Simulation summary

crystal & space group & theory & theoretical band gap [eV] & experimental value \\
\hline
C$_{6}$H$_{4}$BCl$_{3}$N$_{2}$Se & #12 & HSE06 & 2.33 & - \\
MnLiH$_{3}$ & #59 & r2SCAN & 0.00 & - \\
SnGa$_{4}$Ba$_{4}$Se$_{12}$ & #114 & HSE06 & 2.43 & band gap 2.16 eV (tetragonal) \\
C$_{28}$H$_{14}$F$_{10}$N$_{4}$ & #2 & HSE06 & 3.02 & - \\
GaFeLa$_{2}$O$_{6}$ & #14 & HSE06 & 3.44 & - \\
NaNi$_{4}$(CO$_{3}$)$_{3}$(OH)$_{3}$·3H$_{2}$O & #173 & HSE06 & 5.39 & - \\
CoRa$_{2}$B$_{6}$O$_{12}$ & #148 & HSE06 & 5.02 & - \\
TaS$_{4}$ & #15 & HSE06 & 1.29 & - \\
Ni$_{3}$CuCs$_{2}$F$_{12}$ & #166 & HSE06 & 0.00 & - \\
Bi$_{2}$Au$_{9}$La & #166 & HSE06 & 0.00 & - \\
C$_{5}$H$_{7}$ClN$_{2}$O$_{3}$S & #14 & r²SCAN+rVV10 & 4.14 & - \\
NH4CdBr3 & Pnma & HSE06 & 4.06 & - \\
La4GeAs2 & I-42d & r²SCAN+rVV10 & 0.00 & - \\
HgLiO & #12 & HSE06 & 2.28 & - \\
SrCuScTe2S & Cmcm & r2SCAN & 0.56 & - \\
Mg2CoRuAs2 & Ibam & r2SCAN & 0.00 & - \\